First-principles data

Task: estimate the r2SCAN shifted to the HSE06 gap with spin–orbit coupling result for PbAl2S4 (Cccm).
Answer: long-wavelength refractive index 2.46, clamped-ion dielectric permittivity ε(∞) 6.05, refractive index at a wavelength of 589 nm 2.65, optical anisotropy Δn in the long-wavelength limit 0.115, Δn(589 nm) 0.180 and Abbe number 9.2

Task: estimate the r2SCAN+rVV10 shifted to the HSE06 gap result for Cl6ErMgRb (P-31c, no. 163).
Answer: long-wavelength refractive index 1.63, clamped-ion dielectric permittivity ε(∞) 2.66, refractive index at a wavelength of 589 nm 1.65, optical anisotropy Δn in the long-wavelength limit 0.011, Δn(589 nm) 0.012 and Abbe number 46

Q: What does r2SCAN+U shifted to the HSE06 gap give for IrO9V3 (C2/c, no. 15)?
A: The long-wavelength refractive index is 2.56, the clamped-ion dielectric permittivity ε(∞) is 6.56, the refractive index at a wavelength of 589 nm is 3.15, the optical anisotropy Δn in the long-wavelength limit is 0.098, the Δn(589 nm) is 0.198 and the threshold energy for direct absorption of 1 per micrometer is 1.76 eV.

Task: estimate the r2SCAN shifted to the HSE06 gap result for B12H12Rb2 (Fm-3, no. 202).
Answer: long-wavelength refractive index 1.68, clamped-ion dielectric permittivity ε(∞) 2.81, refractive index at a wavelength of 589 nm 1.70, Abbe number 42, threshold energy for direct absorption of 1 per micrometer 7.23 eV and calculated absorption onset relative to the band gap 0.56 eV

Task: estimate the r2SCAN shifted to the HSE06 gap result for SrHgF5 (C2/c).
Answer: long-wavelength refractive index 1.88, clamped-ion dielectric permittivity ε(∞) 3.54, refractive index at a wavelength of 589 nm 1.33, optical anisotropy Δn in the long-wavelength limit 0.074, Δn(589 nm) 1.150 and threshold energy for direct absorption of 1 per micrometer 1.54 eV

Task: estimate the r2SCAN+U shifted to the HSE06 gap result for F5K2V (Immm, no. 71).
Answer: long-wavelength refractive index 1.43, clamped-ion dielectric permittivity ε(∞) 2.04, refractive index at a wavelength of 589 nm 1.44, optical anisotropy Δn in the long-wavelength limit 0.034, Δn(589 nm) 0.036 and Abbe number 76

Q: What does r2SCAN shifted to the HSE06 gap give for AcCs2IO6 (R-3m, no. 166)?
A: The long-wavelength refractive index is 1.81, the clamped-ion dielectric permittivity ε(∞) is 3.26, the refractive index at a wavelength of 589 nm is 1.83, the optical anisotropy Δn in the long-wavelength limit is 0.021, the Δn(589 nm) is 0.023 and the Abbe number is 44.

Task: estimate the r2SCAN shifted to the HSE06 gap result for Ge2InO8Ta (I-4m2, no. 119).
Answer: long-wavelength refractive index 1.98, clamped-ion dielectric permittivity ε(∞) 3.91, refractive index at a wavelength of 589 nm 2.01, optical anisotropy Δn in the long-wavelength limit 0.093, Δn(589 nm) 0.097 and Abbe number 40